Simulation summary

compound; space group; case; method; remark; HSE06 valence band offset (hole barrier) from InP at the most stable surface [eV]
strontium iron tantalum oxide (Sr2FeTaO6); C2/m, No. 12; (11-1) surface plane; band alignment (HSE06, as a correction to r2SCAN+rVV10); "from the mean of two faces 2.4 eV apart; about 1.3 eV more on a face of like energy"; 0.23
Ca2GdRuO6; C2/m; (111) surface; band alignment (HSE06, as a correction to r2SCAN+rVV10); about 1.1 eV less on a face of like energy; 0.53